ZnVF₆ (zinc vanadium fluoride) (C2/m, monoclinic) was studied in r2SCAN+U, where its site moments (V) equals 0.79 μB.

KPu₃Cl₈ (potassium plutonium chloride) (Pm-3m, cubic) was studied in r2SCAN+rVV10, where its site moments (Pu) equals 5.32 μB.

Within r2SCAN, the Gd-Al compound Gd₂Al (Pnma, orthorhombic) is found to have a site moments (Al) of -0.16 μB.

CuMnSn₂Se₅ (copper manganese tin selenide) (Cmc2₁, orthorhombic) was studied in r2SCAN, where its site moments (Cu) equals -0.11 μB and its site moments (Mn) equals 3.71 μB.

Within r2SCAN, Ba₂CuAuO₄ (barium copper gold oxide) (P4/mmm, tetragonal) is found to have a site moments (Cu) of 0.09 μB and a site moments (Au) of 0.12 μB.

C₃₂H₂₈Cl₂CuN₄O₂ (P-1, triclinic) was studied in r2SCAN+rVV10, where its site moments (Cu) equals 0.59 μB and its site moments (Cl) equals 0.09 μB.

Within r2SCAN, Nb6CoRu5 (C2/m) is found to have a site moments (Co) of 1.61 μB.

Within r2SCAN, the Y-Ta-Sn compound YTaSn (P4/nmm, tetragonal) is found to have a site moments (Y) of 0.20 μB and a site moments (Ta) of 0.05 μB.

Within r2SCAN, Rb4CdPu3O12 (Im-3m) is found to have a site moments (Pu) of 1.99 μB.

Within r2SCAN+rVV10, Fr₂NaCmCl₆ (Fm-3m, cubic) is found to have a site moments (Cm) of 6.65 μB.

ZrVSe4 (C2/m) was studied in r2SCAN+rVV10, where its site moments (Zr) equals 0.03 μB and its site moments (V) equals 1.38 μB.

Within r2SCAN, the Y-Mg-Zr compound Y₂Mg₆Zr (P6/mmm, hexagonal) is found to have a site moments (Y) of -0.04 μB and a site moments (Zr) of 0.35 μB.

CrCoSi₂ (chromium cobalt silicide) (P2₁, monoclinic) was studied in r2SCAN, where its site moments (Cr) equals 0.75 μB.

Co2PdPt2 (C2/m) was studied in r2SCAN, where its site moments (Co) equals 2.22 μB, its site moments (Pd) equals 0.27 μB and its site moments (Pt) equals 0.40 μB.

Rb₂TlPuCl₆ (rubidium thallium plutonium chloride) (P2₁/c, monoclinic) was studied in r2SCAN+rVV10, where its site moments (Pu) equals 4.70 μB.

Rb₂NaVI₆ (rubidium sodium vanadium iodide) (C2/m, monoclinic) was studied in r2SCAN+U+rVV10, where its site moments (V) equals 2.03 μB.

the Y-Ni compound Y₃Ni₂ (Cmmm, orthorhombic) was studied in r2SCAN, where its site moments (Ni) equals 0.05 μB.

Within r2SCAN, Sc6GaAl (P4/mmm) is found to have a site moments (Ga) of -0.08 μB and a site moments (Al) of -0.06 μB.

Within r2SCAN+U, CsKPuBr6 (Cc) is found to have a site moments (Pu) of 4.03 μB.

Within r2SCAN+rVV10, Ba₉Sb₃N₂ (P-3m1, trigonal) is found to have a site moments (N) of 0.03 μB.

Cs₄SrPu₃O₁₂ (cesium strontium plutonium oxide) (Im-3m, cubic) was studied in r2SCAN, where its site moments (Pu) equals 1.99 μB.

Within r2SCAN, Sc₃Hf₃MnSb₂ (scandium hafnium manganese antimonide) (P-62m, hexagonal) is found to have a site moments (Hf) of -0.07 μB and a site moments (Mn) of 2.65 μB.

Within r2SCAN, EuZrF7 (P21) is found to have a site moments (Eu) of 5.86 μB.

Rb₂LiPuBr₆ (rubidium lithium plutonium bromide) (P2₁/c, monoclinic) was studied in r2SCAN+rVV10, where its site moments (Pu) equals 4.79 μB.

Within r2SCAN, the Rh-Pd-Pt compound RhPd₆Pt₁₂ (R-3, rhombohedral) is found to have a site moments (Rh) of 1.32 μB and a site moments (Pd) of 0.35 μB.

Zr₃Fe₃NiGe₂ (zirconium iron nickel germanide) (P-62m, hexagonal) was studied in r2SCAN, where its site moments (Zr) equals -0.26 μB, its site moments (Fe) equals 2.83 μB and its site moments (Ni) equals 0.62 μB.

Within r2SCAN, LiEuO₂ (lithium europium oxide) (Pnma, orthorhombic) is found to have a site moments (Eu) of 5.94 μB.

Mn₃Fe₂Ge₃O₁₂ garnet was studied in r2SCAN+U, where its site moments (Mn) equals 4.41 μB, its site moments (Fe) equals -4.04 μB and its site moments (O) equals -0.06 μB.

MnPdAs (Pnma) was studied in r2SCAN, where its site moments (Mn) equals 4.08 μB and its site moments (As) equals -0.10 μB.

Cu₃NpBr₈ (copper neptunium bromide) (R-3m, rhombohedral) was studied in r2SCAN+rVV10, where its site moments (Cu) equals -0.23 μB and its site moments (Np) equals 3.02 μB.

Within r2SCAN+rVV10, Eu(H₂SO₄)₂(HSO₄)₂ (P-1, triclinic) is found to have a site moments (Eu) of 6.77 μB.

K₃USi₂O₈ (P-3m1, trigonal) was studied in r2SCAN+U, where its site moments (U) equals 0.89 μB.